{"formula": "tetragonal NbPt₄", "sg": "I4/m", "xc": "LDA", "mean atomic volume [Å³/atom]": 15.1}
{"formula": "tetragonal Ba₂SbH", "sg": "P4/nmm", "xc": "PET-MAD-S 1.6 (machine-learned potential)", "K0 [GPa]": 31}
{"formula": "rhombohedral MgSnPAs", "sg": "R3m", "xc": "r2SCAN", "density [g/cm³]": 3.905, "mean NN distance [Å]": 2.516, "cell length a [Å]": 4.209, "lattice constant c [Å]": 20.70, "⟨d⟩ from the Mg site to its 4 NNs [Å]": 2.556}
{"formula": "CuNiO2", "sg": "C2/m", "xc": "PET-OMat-S (machine-learned potential)", "minimum optical phonon frequency ω_min at the Γ point (imaginary modes negative) [cm-1]": 143.2}
{"formula": "monoclinic Sr₃VO₄", "sg": "P2/c", "xc": "PET-OMat-S (machine-learned potential)", "Hill shear modulus [GPa]": 59.11, "Young's modulus (Voigt–Reuss–Hill average) [GPa]": 146.6, "Hill-averaged Poisson ratio": 0.240, "speed of sound (longitudinal, polycrystalline) [km/s]": 5.881, "polycrystalline transverse sound velocity [km/s]": 3.439, "θD from the mean sound velocity [K]": 453.5}
{"formula": "YMgB4", "sg": "P6/mmm", "case": "1 + 1 superlattice", "xc": "HISS", "theoretical bandgap [eV]": 0.00}
{"formula": "tetragonal Ag₂CuTaTe₄", "sg": "P4̄2m", "case": "pressurized to 3 GPa", "xc": "LDA", "theoretical minimum direct energy gap [eV]": 1.310}
{"formula": "orthorhombic Cu₂GeS₃ (copper germanium sulphide)", "sg": "Imm2", "case": "ε_[010] = -1.5%, uniaxial", "xc": "MACE-MPA-0 (machine-learned potential)", "mean atomic volume [Å³/atom]": 18.6}
{"formula": "orthorhombic Cs₂AgAuTiS₄", "sg": "C222", "xc": "PET-MAD-S 1.6 (machine-learned potential)", "K0 [GPa]": 27}
{"formula": "trigonal TiSi₅C₆", "sg": "P3m1", "xc": "HSE06", "theoretical minimum direct energy gap [eV]": 1.977}
{"formula": "rhombohedral GeSnO₃", "sg": "R3̄c", "xc": "G0W0+BSE", "n_BSE(589 nm)": 2.856}
{"formula": "SrAgTeCl", "sg": "P4/nmm", "xc": "PBEsol", "K0 [GPa]": 41}
{"formula": "Ba3In2O6", "sg": "I4/mmm", "case": "+1.5% shear strain between [110] and [001]", "xc": "PBEsol", "minimum optical phonon frequency ω_min at the Γ point (imaginary modes negative) [cm-1]": 55.79}
{"formula": "monoclinic Ge₂BiSbSe₅", "sg": "Cm", "xc": "PET-OMat-S (machine-learned potential)", "mean atomic volume [Å³/atom]": 27.9}
{"formula": "tetragonal LaIrGe₂Sn", "sg": "I4mm", "xc": "PET-OMat-S (machine-learned potential)", "ΔEf [eV/atom]": -0.64}
{"formula": "Fe2CrCSn", "sg": "P4/mmm", "case": "+1.5% uniaxial strain along [001]", "xc": "mBEEF", "D(E) averaged from about 0.2 eV below to about 0.2 eV above EF [states/eV per atom]": 0.671, "degree of spin polarisation around EF [%]": -19.40, "largest single-site spin moment (m_max) [μB]": 2.667, "energy relative to the unstrained structure [meV atom⁻¹]": 1.945, "uniaxial tensile stress (negative in compression) [GPa]": 3.216}
{"formula": "3R-indium(II) selenide", "xc": "HSE06+D3(BJ)", "theoretical minimum direct energy gap [eV]": 1.151, "observed": "smallest direct gap = 1.35 eV (rhombohedral)"}
{"formula": "orthorhombic NbPt₂", "sg": "Immm", "xc": "BEEF-vdW", "remark": "without LO-TO splitting", "highest optical phonon frequency at Γ [cm-1]": 187}
{"formula": "tetragonal ZrSc₇Bi₄", "sg": "I4̄2m", "case": "in the ZrSc₇Sb₄ lattice", "xc": "PBEsol", "remark": "without LO-TO splitting", "highest optical phonon frequency at Γ [cm-1]": 280}
{"formula": "tetragonal AgCuAl₄", "sg": "P4/mmm", "xc": "r2SCAN", "density [g/cm³]": 4.527, "mean NN distance [Å]": 2.504, "cell length a [Å]": 4.082, "lattice constant c [Å]": 6.151, "⟨d⟩ from the Al site to its 9 NNs [Å]": 2.731}
{"formula": "monoclinic Ag₃Cu₂", "sg": "C2/m", "xc": "r2SCAN+SOC", "ΔEf [eV/atom]": 0.11}
{"formula": "IrPt2Sn", "sg": "P4/mmm", "xc": "r2SCAN", "minimum optical phonon frequency ω_min at the Γ point (imaginary modes negative) [cm-1]": 94.86}
{"formula": "trigonal Na₆OTe₂", "sg": "P3̄m1", "xc": "SCAN+rVV10", "ΔEf [eV/atom]": -1.17}
{"formula": "GaSbO3", "sg": "R3m", "case": "at 1.5 GPa", "xc": "SG4", "total (electronic + ionic) dielectric constant": 17.1}
{"formula": "monoclinic AlScIn₂N₄", "sg": "Cm", "xc": "mTASK", "remark": "doubtful", "hole conductivity effective mass (directional harmonic mean) [mₑ]": 0.688}
{"formula": "rhombohedral Mg₂Zn₃S₃Te₂", "sg": "R3m", "xc": "r2SCAN", "hole conductivity effective mass (directional harmonic mean) [mₑ]": 0.342}
{"formula": "tetragonal LaIn₂O₄I", "sg": "P4/mmm", "xc": "LDA", "mean atomic volume [Å³/atom]": 17.5}
{"formula": "rhombohedral Cs₃Ag₃As₂", "sg": "R3̄m", "xc": "PBEsol", "θD from the mean sound velocity [K]": 125.8}
{"formula": "rhombohedral BaVO₂", "sg": "R3̄m", "xc": "LDA", "remark": "not the ground state; doubtful", "ΔEf [eV/atom]": -2.23}
{"formula": "cubic TiIr₂Al", "sg": "Fm3̄m", "case": "in the TiCo₂Al lattice", "xc": "PBEsol", "mean NN distance [Å]": 2.493, "⟨d⟩ from the Ir site to its 8 NNs [Å]": 2.493}
{"formula": "HfTiS4", "sg": "P-3m1", "case": "+3.6% biaxial strain in the (0001) plane, other dimensions held", "xc": "rev-vdW-DF2", "theoretical minimum direct energy gap [eV]": 0.325}
{"formula": "rhombohedral Ni₂PtAg₃Bi₆", "sg": "R3̄", "case": "-1% (0001) biaxial strain", "xc": "PET-OMAD-S (machine-learned potential)", "energy relative to the unstrained structure [meV atom⁻¹]": 1.498, "average in-plane stress (σxx + σyy)/2 (tensile > 0) [GPa]": -1.058}